Simulation summary

Formula; Symmetry; Theory; Result
ClEuHO; No. 160; r2SCAN+rVV10; "largest atomic moment 6.71 μB; magnetisation 1.15 T; lead of parallel spins over the best other order 4 meV per magnetic atom"
FFe₃O₄; No. 15; r2SCAN; volume 10.6 Å³/atom
AuLuSi; No. 187; r2SCAN; volume 19.4 Å³/atom
AuHgTe₂Tl; No. 62; r2SCAN+rVV10; volume 29.4 Å³/atom
USnP2; P4/nmm; PBE; volume 22.4 Å³/atom
Ba₃ClS₄Sc; No. 140; r2SCAN; computed band gap 2.92 eV
Cl₆Cs₃In; No. 216; r2SCAN; "density 3.29 g/cm³; cohesive energy 3.18 eV/atom"
As₄BrKO₆; No. 191; r2SCAN+rVV10; "density 4.06 g/cm³; energy above competing phases -29 meV/atom; cohesive energy 4.09 eV/atom"